First-principles data

[r²SCAN] Cd3HgSn4S4 (Cm), -1% uniaxial strain along [001]: density of states N(E) averaged over approximately E_F ± 0.4 eV = 0.196 states/eV per atom
[r2SCAN+D3(BJ)] Pt2Se5TeTi (Cm): volume = 23.2 Å^3/atom
[mBEEF] AlGaLu2O12W2 (P-3) (remark: doubtful: it includes the strain energy of another functional's geometry): formation energy from the elements = -2.73 eV/atom
[r²SCAN] Ba6ZrSe8 (barium zirconium selenide) (Fm-3m): volume = 37.0 Å^3/atom